Calculated properties

Li3Cr3TiO8 in R-3m, rhombohedral by r2SCAN+U => ΔHf -2.5 eV per atom
Au2SiO3 in P2_12_12_1, orthorhombic by DFT (r2SCAN) (remark: no self-trapped carrier was found) => STH binding energy 0.00 eV
MgHgTe2 in P-4m2, tetragonal by r2SCAN+rVV10 => D_calc 5.86 g/cm³, formation energy with respect to competing phases 15 meV atom⁻¹, atomization energy per atom 2.47 eV per atom
Hf5Ga3 in P6_3/mcm, hexagonal, (21-32)-oriented surface by DFT (r2SCAN) => E_vac − EF 3.8 eV
TaWO5 in C2/c, monoclinic by r2SCAN+U => shear modulus μ 106 GPa, modulus of elasticity 275 GPa
PdCd in Pm-3m, cubic by DFT (r2SCAN) => magnetic moment 0.0 μB/atom
CsSnSe3 in P-1 by DFT (r2SCAN) => magnetic moment 0.0 μB/atom
Mn9Co8Al18As in C2/m by DFT (r2SCAN) => cell volume per atom 13 A^3/atom
BaPtGaSn2 in I4mm, tetragonal, (112)-oriented surface by DFT (r2SCAN) (remark: on the Ga side of (112), O next to Ba and Ga, H to Pt) => energy barrier for H2O dissociation from the molecularly adsorbed state (r²SCAN) 0.67 eV, dissociative adsorption barrier of gas-phase H2O (r2SCAN) 0.08 eV, r²SCAN co-adsorption energy of adjacent H2O fragments -0.78 eV, r2SCAN saddle-point energy for H2O dissociation 0.077 eV
TaN in P63/mmc, (20-21) surface by DFT (r2SCAN) => surface energy σ 1.7 J/m^2
La2(CN2)3 in C2/m, monoclinic, treated as non-magnetic by r2SCAN+rVV10 => ΔHf -1.0 eV per atom; vs measured: La2(CN2)3 (phase not stated): formation enthalpy -229 kcal/mol (298 K)
Bi2O3 (bismuth oxide) in Pccn, orthorhombic, (110)-oriented surface by DFT (r2SCAN) => surface energy σ 0.2 J/m^2
RuCd3In8Sn4As16 in I-4m2 by r2SCAN+rVV10 => cell volume per atom 28 A^3/atom
Tb(CN2)F in Cmcm, orthorhombic, (010)-oriented surface by DFT (r2SCAN) (remark: 4f levels left out) => VBM depth below vacuum 6.5 eV
CaAuBi in F-43m, cubic by DFT (r2SCAN) (remark: another defect is cheaper) => minimum anti-site pair energy 2.95 eV
SrCdAl3 in I4mm, tetragonal, (112)-oriented surface by DFT (r2SCAN) => surface energy σ 0.8 J/m^2
Mg4TiN4 in P-1, triclinic by r2SCANh => cell volume per atom 12 A^3/atom
RbAg3Sb2 in C2/m, monoclinic by DFT (r2SCAN) => cell volume per atom 27 A^3/atom
Ti3Si2 in P4/mbm, tetragonal by r2SCAN, from the elastic constants => polycrystalline longitudinal sound velocity 8.30 km s⁻¹, polycrystalline shear wave velocity vs 5.05 km s⁻¹, elastic Debye temperature 668 K
Ba3Rh(CN)3 in P63/m by r2SCAN+rVV10 => cell volume per atom 21 A^3/atom
wadsleyite (magnesium orthosilicate), Na interstitial (Na_i) by DFT (r2SCAN) (remark: may include the filling of a band) => binding energy (BE) of one additional Na atom -5.23 eV, insertion voltage for a single Na atom -5.23 V
D022 titanium trialuminide, Au interstitial (Au_i) by DFT (r2SCAN) (remark: with the framework broken) => binding energy (BE) of one additional Au atom -1.30 eV
CaNiGe2 in Cmcm, orthorhombic, (110)-oriented surface, treated as non-magnetic by DFT-PBEsol => E_vac − EF 3.3 eV
MnIrSi in Pnma, orthorhombic by DFT (r2SCAN) => cell volume per atom 14 A^3/atom
SnNb2O6 (tin niobate) in C2/c, monoclinic, (110)-oriented surface by DFT (r2SCAN) => surface energy σ 0.7 J/m^2
ThIr in Cmcm by r2SCAN, from the Fermi surface => mean intraband plasma frequency 5.56 eV
MgAlCrS4 in Imma, orthorhombic by hybrid DFT (HSE06) => cell volume per atom 19 A^3/atom
Sr3Sc2O6 in I4/mmm, tetragonal by r2SCAN+rVV10 (remark: or more) => heaviest principal electron mass 50 m_e, hole effective mass in the heaviest direction 50 m_e
KNd2CuS4 in Cmcm, orthorhombic by r2SCAN+rVV10 => self-trapped hole (STH) level above Ev 0.34 eV, STH binding energy 0.03 eV
CaCrF5 in C2/c, monoclinic by r2SCAN+U => magnetic moment 0.0 μB/atom
Y2O2Te (yttrium oxytelluride) in I4/mmm, tetragonal, neutral O-site vacancy (V_O) by DFT (r2SCAN) => net moment change per monovacancy (ΔM_vac) 0.00 μ_B
GdCo3Ga2 in P6/mmm, hexagonal, (30-31)-oriented surface by DFT (r2SCAN) => r2SCAN-calculated hydrogen adsorption energy ΔE_H -0.89 eV, r2SCAN-calculated oxygen adsorption energy ΔE_O -1.91 eV, E_ads(H) − E_ads(O) (r2SCAN) 1.02 eV